DFT results

With r²SCAN ΔSCF on r²SCAN+rVV10 geometries, we obtain for a C atom (bonded to 2 H, N and C; one of 4 alike) of intact adsorbed Hf(NEtMe)4 on bare cubic TaN(100), distorted (coverage 0.65 per nm²) (remark: not checked against measurements; the thin slab distorts; the surface is metastable, as it has a lower form; the slab is probably too thin, so it may be 0.4 eV off) an initial-state part of the C 1s shift (relative to C bonded to 2 H, N and C in gaseous Hf(NEtMe)4, after adding the adsorbate-free surface's work function) of 1.03 eV.
Calculations on N(CH3)3 adsorbed on Al-terminated Ni2Al3(10-11) with rev-vdW-DF2 (remark: this method missed its lab check on binding energies) yield a Gibbs adsorption energy within the harmonic approximation at 200 °C and 10 Pa of 0.19 eV, a Gibbs adsorption energy within the harmonic approximation at 300 °C and 10 Pa of 0.45 eV and a Gibbs adsorption energy within the harmonic approximation at 400 °C and 10 Pa of 0.70 eV.
Calculations on the reaction RhCp(CO)* → Rh(Cp)* + CO* on Rh(100) with harmonic transition-state theory on optB88-vdW//rev-vdW-DF2 (remark: the same calculation in rev-vdW-DF2 missed its lab check on barriers; a ligand is bound by another atom than usual; an adsorbate's ring lies on the surface, and has nearly left its metal) yield a log10 of the forward rate constant in s⁻¹ at 200 °C of 12.2, a log10 of the forward rate constant in s⁻¹ at 300 °C of 12.3 and a log10 of the forward rate constant in s⁻¹ at 400 °C of 12.4.
With DFT-PBEsol, we obtain for Zr substituting for Ni at the Σ5 (210)[001] symmetric tilt grain boundary in CsCl-type NiAl (one Zr atom per 0.37 nm² of boundary, pulled along its normal at 0 K with the lateral lattice held, 88-site bicrystal 5.7 Å across at its narrowest with boundaries 14 Å apart, strain counted from the clean bicrystal's length, tension positive) (remark: not fully relaxed; a rearranged structure's, as it has already given way in part) a tensile stress at 18.75% strain of 10.2 GPa, a tensile stress at 19.5% strain of 10.1 GPa, a tensile stress at 21% strain of 10.3 GPa, a tensile stress at 24% strain of 9.9 GPa and a tensile stress at 27% strain of 10.1 GPa.
Calculations on gaseous V(NtBu)H3 (name: (tert-butylimido)trihydridovanadium) with ωB97M-V without VV10//ωB97X-D3(BJ) yield a net dipole moment of 1.38 D.
Calculations on a Ni(i) center in hafnium orthosilicate (HfSiO4) (I4_1/amd, tetragonal) with DD-RSH-CAM (remark: a lower state may be missing; a further charge may be stable; the carriers may be the host's own; a charge may not be stable; this method missed its lab check) yield a q_min (lowest stable charge state) of -4 e.
With DFT-r2SCAN, we obtain for an O atom (bonded to 2 In and 2 Zn; 3.55 Å from the defect) at an O vacancy holding two H (charge 0; as two H on metals; the missing O was bonded to 2 In and 2 Zn; nearest metals In at 2.0 Å, Zn at 2.0 Å, Zn at 2.2 Å, In at 2.7 Å and Ga at 3.3 Å) in amorphous phase of InGaZnO4 (3 K/ps quench) (remark: not checked against measurements; a learned potential made the glass; with the core hole its sign may differ) an initial-state chemical shift of the O 1s binding energy from its mean in the defect-free film of -0.15 eV and an initial-state oxygen 1s core-electron binding energy minus that of the same atom without the defect of 0.31 eV.
Calculations on Au on Si's site in 3C-SiC (F-43m) (3C polytype, charge -1, spin 1, about C3v symmetry, nucleus: Au with 4 C at 2.11 to 2.14 Å, part of the defect and with the most spin) with DD-PBE0 on HSE06 geometries (remark: the ground state is unsure) yield a net unpaired spin inside the atomic Voronoi polyhedron of 0.419 electrons.
With RPBE//rev-vdW-DF2, we obtain for the dissociation of adsorbed SiCl2F2 into adsorbed SiCl2F and F on Ni/Si-terminated NiSi(010) (b < a < c setting) (remark: not checked against measurements) a Δ_rE for separately adsorbed species of -0.55 eV.
Calculations on a Zn atom (with a share of the trapped electrons; neighbours O at 2.03, 2.04 and 2.04 Å; nearest metal In at 2.77 Å; 2.45 Å from the defect) at interstitial H (charge -1; as a hydroxyl; nearest metals Zn at 2.4 Å, Zn at 2.4 Å, Zn at 2.5 Å, Zn at 2.8 Å and In at 2.9 Å) in amorphous In-Ga-Zn oxide (In:Ga:Zn = 1:1:2) with r²SCAN ΔSCF (remark: not checked against measurements; a learned potential made the glass; it may ionize in a larger cell; metals trap two of the electrons, and in HSE06 such forms are almost never as stable as charge +1; includes a lasting rearrangement of the glass; without the cell's charged background, about 0.2 eV higher per unit of positive charge) yield a Zn 2p chemical shift in binding energy, referenced to the average of all Zn sites in the defect-free film of -0.31 eV.
Calculations on the (Se(Si) + O(i)) complex in diamond cubic silicon (charge +1, spin 1/2, about Cs symmetry, nucleus: Si with 3 Si at 2.33 to 2.35 Å and 1 Se at 2.59 Å, with the most spin, mean of 2 alike) with DD-PBE0 on HSE06 geometries (remark: probably depends on the cell's size) yield a net unpaired spin inside the atomic Voronoi polyhedron of 0.146 electrons.
Calculations on the band of the O-H stretch of hydrogen-bonded OH bonded to Si (the higher in wavenumber of 2 such; one mode per cell) at the reacting site after the step Sn-O-H* + HfCl4 → Sn-O-HfCl3* + HCl (earlier: SnCl4 binds at O-H and loses Cl as HCl, then H2O replaces the grafted group's Cl with OH, releasing HCl (three times)) on α-cristobalite SiO2(101) with 4.9 single silanols per nm² (1.6 nm² cell) with rev-vdW-DF2 (remark: not checked against measurements; the product may have lower forms) yield an infrared band strength per cell for out-of-plane polarisation of 88 km/mol.
Calculations on a Cl atom (in Cl3W; bonded to W, and to Ti of the surface; one of 2 alike) of reacted WCl6 (split into Cl3W (on Si and Ti) and 3 × Cl (on Ti)) on bare C54-TiSi2(001) (coverage 0.64 per nm²) with RPBE ΔSCF on r²SCAN+rVV10 geometries (remark: not checked against measurements; the thin slab distorts; the surface is metastable, as it has a lower form; other products may be lower) yield a ΔBE(Cl 2p3/2) vs. Cl bonded to W in WCl6(g) (adsorbate-free surface work function Φ added) of -2.83 eV.
With RPBE//rev-vdW-DF2, we obtain for SiH3CH3 on Co/Si-terminated CoSi(100) with preadsorbed acac (2.6 nm⁻²) (1.56 nm² cell, acac: acetylacetonate) (remark: the same calculation in rev-vdW-DF2 missed its lab check on clean surfaces; it may split as it lands; the clean surface's cell may differ in width; it binds differently on the clean surface) a change in adsorption energy relative to the clean surface (positive = weaker binding) of 0.66 eV.
Calculations on the band of the antisymmetric Hf-Cl stretch of Cl bonded to Hf (one mode per cell) at the reacting site after the step HfCl4 → HfCl3* + Cl* on pristine InAs(110) (cell area 1.6 nm²) with r²SCAN+rVV10 (remark: not checked against measurements; noisy force constants; the product may have lower forms) yield an infrared band strength per cell for out-of-plane polarisation of 0.0 km/mol.
Calculations on a Mo(i) center in molybdenum disilicide (MoSi2) (I4/mmm, tetragonal) with DFT-r2SCAN (remark: this method missed its lab check on diffusion in compounds; its lowest form is Mo on Si's site plus Si interstitial; a lower path may exist) yield an E_m in the basal plane of 1.23 eV, a saddle-point energy relative to the unreconstructed defect, in the basal plane of 0.02 eV, a migration energy along the c axis of 2.69 eV and an E_sp − E_unrec (∥ c), saddle point minus unreconstructed defect of 1.48 eV.